Computed values

Formula & Method & Remark & BDE at 0 K [eV] \\
\hline
the gas-phase dissociation NbCl5(C2H4) → NbCl5 + C2H4 & r2SCAN-D4//ωB97X-D3(BJ) & not checked against measurements & 0.22 \\